According to r²SCAN, cubic AcNiSb (space group F-43m, no. 216) has a formation energy per atom of -0.77 eV atom⁻¹.